HSE06 gives Ca₃Ni₂Cu₂P₄ [P3̄m1] a calculated band gap of 0.00 eV.

r2SCAN+rVV10 predicts that CsHgAsSe₃ [P2₁/c] has a calculated band gap of 1.77 eV.

HSE06 gives UHSeS [R3m] a calculated band gap of 1.90 eV.

HSE06 predicts that SrLaMn₂O₆ (half-doped LSMO) [Imm2] has a calculated band gap of 0.00 eV.

r2SCAN+rVV10 predicts that K₃BiPu₂Te₆ [C2/m] has a calculated band gap of 0.75 eV.

In the lab, Sc2O3 (Ia-3) shows a band gap of 6.3 eV (bixbyite). GW (G0W0 from r2SCAN) gives cubic Sc2O3 [Ia-3] a calculated band gap of 6.51 eV.

r2SCAN predicts that Y₄CoAg₃ [P4/mmm] has a calculated band gap of 0.00 eV.

HSE06 predicts that CdIn₄Sb₄S [R3m] has a calculated band gap of 0.29 eV.